crystal; space group; case; method; remark; result
BCu2InSe4; I-4; substitutional Br impurity at the Se site (BrSe), 1 out of 20; r2SCAN+D3(BJ)-ATM; -; "total magnetic moment per cell 0.926 Bohr magnetons; largest on-site spin moment 0.312 Bohr magnetons"
AuCa2NPt; P4/mmm; substitutional C impurity at the N site (CN), 1 out of 8; r2SCAN meta-GGA; -; mean density of states in a window of roughly ±0.4 eV centred on E_F 0.390 states/eV per atom
CdMg2S5Zn2; I-4m2; -; HSEsol; -; m_e* 0.22 m₀
W9Mo2Si16; P1; far pair; TM; doubtful: it includes the strain energy of another functional's geometry; pair binding energy (negative = bound) -0.640 eV